Formula & Symmetry & Case & Theory & Remark & Result \\
\hline
TiIrAl$_2$ & I-4m2, no. 119 & - & HSE06 & doubtful: it includes the strain energy of another functional's geometry & E$_{form}$ -0.8 eV per atom \\
Cr$_2$Co$_5$Ir & I4/mmm, no. 139 & - & PBEsol+DMFT & - & maximum long-time d-shell magnetic moment in the paramagnetic phase 1.077 μ_B; maximum equal-time d-shell moment 2.357 μ_B; quasi-particle mass in units of the bare band mass 1.929 \\
wolframite-type NiMoO$_4$ & - & $\mathrm{Ga_{Ni}}$, 1 in 4 & LDA & not the ground state & calculated E$_{LUMO}$ − E$_{HOMO}$ 0.000 eV \\
SrGa$_4$O$_7$ & C2/c, no. 15 & - & mBEEF & doubtful: it includes the strain energy of another functional's geometry & E$_{form}$ -2.4 eV per atom \\
IrNi$_6$CuAg$_4$ & Imm2, no. 44 & - & PBEsol & - & magnetic moment 0.2 μB/atom \\
La3YSb4 & Cmmm & - & r²SCAN & - & length of lattice vector a 9.154 Å; unit cell dimension b 12.95 Å; c-axis length 4.584 Å \\
RbCrSe$_2$ & R3m, no. 160 & (11-20) surface plane, 5.7 Å film & r²SCAN & doubtful: the cell's symmetry or starting geometry may have kept it from a lower structure & EA 3.1 eV \\
LuCuSi & P6$_3$/mmc, no. 194 & - & optB88-vdW & doubtful: it includes the strain energy of another functional's geometry & E$_{form}$ -0.6 eV per atom \\
ZrPd$_2$Si$_2$ & Cmc2$_1$, no. 36 & - & PBEsol & - & bulk modulus B$_0$ 176 GPa \\
Ca2Cu3Ge & P63/mmc & Sn substituting for Ge, 1 in 6 & PBEsol & - & substitutional energy 0.2 eV \\
scheelite-type ZrGeO$_4$ & - & $\mathrm{Ni_{Zr}}$, 1 in 4 & CAM-B3LYP & - & calculated E$_{LUMO}$ − E$_{HOMO}$ 4.809 eV \\
K$_2$HSBr & P2$_1$/m, no. 11 & neutral $\mathrm{S_{i}}$, 40-atom cell & HSE06 & - & calculated max. energy gap near E$_F$ 3.830 eV; calculated E$_{LUMO}$ − E$_{HOMO}$ 3.830 eV \\
Lu$_2$MoO$_6$ & I-42m, no. 121 & (101) surface plane, 15.4 Å film & PBEsol & - & ionisation energy 6.5 eV \\
Zr$_3$Ni$_2$Si$_4$ & C2/m, no. 12 & $\mathrm{Nb_{Zr}}$ (13-fold site), 1 in 9 & PBEsol & - & density of states N(E) averaged over approximately E$_F$ ± 0.4 eV 0.404 states/eV per atom \\
PtCu$_8$ & I4/mmm, no. 139 & (001) surface plane, 3.6 Å film & r²SCAN & - & vacuum work function 4.8 eV \\
SrFeOsO$_6$ & P312, no. 149 & - & SevenNet-l3i5 (machine-learned potential) & - & transverse sound velocity v$_t$ of the polycrystalline aggregate 2.445 km s⁻¹; Debye temperature from elastic wave velocities 337.3 K \\